Simulation summary

With G0W0 from r2SCAN, before the exciton, we obtain for K2MgH4 (No. 139) a one-shot GW bandgap before subtracting the exciton binding energy of 6.06 eV.
With DFT (r2SCAN), we obtain for Hf4CN3 (Pm-3m) a variation of reflectance R with polarisation at 532 nm of 0 points.
Calculations on Nb6InAs (No. 210) with r2SCAN+rVV10 yield an E_form of -0.26 eV per atom.
Calculations on Cu6Zn2Al (Cmmm) with DFT (r2SCAN) yield a r2SCAN resistivity of a square wire of width 8 nm at room temperature, including any spin-orbit correction of 12.5 μΩ·cm, a Drude relaxation time at room temperature (r2SCAN, with any spin-orbit correction) of 15.5 fs, a r2SCAN Ziman electron-phonon resistivity at 77 K, SOC-corrected where applicable of 0.70 μΩ·cm, a Drude plasma frequency from r2SCAN, SOC-corrected where applicable of 8.61 eV, a (1/ρ)(dρ/dT) of the phonon-limited resistivity at room temperature in r2SCAN with any SOC correction of 0.360 % per K and a maximum-to-minimum directional resistivity ratio from r2SCAN with any spin-orbit coupling correction of 1.07.
With DFT (r2SCAN), we obtain for the (110) surface of CoO2 (Pnma) a γ_surf of 0.88 J/m2.
Calculations on NaBi3S5 (No. 12) with r2SCAN+rVV10 yield a bulk modulus of 44 GPa.
Calculations on MgZr2H6 (No. 166) (spin-orbit: if heavy) with phonons alone in r2SCAN, at 300 K yield a phonon contribution to the electrical resistivity at room temperature at the r2SCAN level, with any spin-orbit coupling (SOC) correction included of 14.44 μΩ·cm and an electron mean free path λ at room temperature (r2SCAN, with any SOC correction) of 14.6 nm.
With AMSET without the carriers' screening of phonons (r2SCAN's bands fitted to HSE06's, with spin-orbit coupling), we obtain for ScTeSe (No. 2) (temperature: 600, bands: hse06, carriers: electrons, doping: 19) an AMSET-predicted Seebeck coefficient α at 600 K for 10¹⁹ cm⁻³ electron doping of -409 μV/K, a maximum n-type power factor at 600 K (AMSET) of 49.7 μW/(cm K²), a peak n-type thermoelectric power factor S²σ at 600 K along the most favorable axis, from AMSET of 145.6 μW/(cm K²), an n-type power factor anisotropy at 600 K (AMSET, best-axis peak over worst-axis value at the same doping) of 139.5 and a peak dimensionless figure of merit for electron carriers at 600 K with an assumed phonon thermal conductivity κph of 1.50.
With DFT-PBEsol, we obtain for Hf2TiPt3Zn3 (Cmcm) a bulk modulus of 174 GPa.
With r2SCAN+rVV10, we obtain for TlPb6Bi3 (No. 166) an E_form of 0.05 eV per atom.
Calculations on Pb2YRuO6 (No. 12) with DFT (r2SCAN) yield a largest atomic magnetic moment of 1.49 μ_B, a μ_0M_s of 0.00 T and a magnetic energy difference ΔE = E_other − EFM (lowest-energy other order) of -67 meV per magnetic atom.
Calculations on nitrosonium tetrafluoroborate (No. 19) with hybrid DFT (HSE06) yield a calculated direct band gap of 5.10 eV.
With DFT (r2SCAN), we obtain for Y2Cu9Zn8 (No. 166) a r2SCAN square-wire resistivity ρ (w = 8 nm, T = 300 K) of 32.9 μΩ·cm.
Calculations on Li5Zn2Ni3In5O15 (No. 63) with DFT (r2SCAN) yield a calculated electronic band gap of 1.48 eV.
Calculations on KBa3Hf2Nb2O12 (No. 123) with r2SCAN+rVV10 yield a shear modulus G of 111 GPa and a Young's modulus E of 278 GPa.
Calculations on Cs4FeRuO6 (No. 38) with r2SCAN+U yield a shear modulus G of 11 GPa and a Young's modulus E of 30 GPa.
Calculations on Mg2CrH6 (No. 15) with hybrid DFT (HSE06) yield a calculated electronic band gap of 1.29 eV.
With DFT (r2SCAN), we obtain for Mn2Fe3Rh3 (No. 115) a largest atomic magnetic moment of 3.74 μ_B, a μ_0M_s of 2.08 T, a magnitude of the spin polarization at the Fermi level of 35 % and a magnetic energy difference ΔE = E_other − EFM (lowest-energy other order) of 44 meV per magnetic atom.
Calculations on RbCu2TaTe4 (No. 40) (temperature: 300) with Boltzmann equation in PET-MAD, on a structure that the potential relaxed and DFT didn't yield a mean lattice thermal conductivity κL at room temperature (BTE, machine learning potential) of 0.35 W/(m·K), a lattice thermal conductivity along the most conductive direction at room temperature from the Boltzmann transport equation with a machine-learned potential of 0.59 W/(m·K), a phonon thermal conductivity κph in the direction where it is lowest, from the Boltzmann equation with an ML potential at room temperature of 0.19 W/(m·K), an anisotropy factor κ_lat(max)/κ_lat(min) at room temperature from the BTE with MLIP force constants of 3.12, an isotopically pure mean κL at room temperature (MLIP, BTE) of 0.35 W/(m·K) and a MLIP-predicted mean relative line width of the phonon modes at room temperature from the Peierls-Boltzmann equation of 5.47 %.
Calculations on LiAgCdSnSe4 (No. 7) with DFT (r2SCAN) yield a net magnetization of 0.00 μ_B/atom.
Calculations on the CdIn3SnP5 (601) surface (No. 20) with r2SCAN+rVV10 yield a γ_surf of 0.88 J/m2.
With Boltzmann equation in PET-MAD, on a structure that the potential relaxed and DFT didn't, we obtain for Li3BiO4 (No. 217) (temperature: 300) a MLIP-predicted mean relative line width of the phonon modes at room temperature from the Peierls-Boltzmann equation of 10.97 %.
Calculations on Ge2Sb2Te3 (No. 166) with rev-vdW-DF2 yield an E_form of -0.03 eV per atom.
With HSE06 with spin-orbit coupling where it matters, averaged at 300 K, over all directions, we obtain for Ga3AlSb2As2 (No. 115) (carriers: holes) an average effective mass of holes with the HSE06 hybrid functional of 0.23 m_0.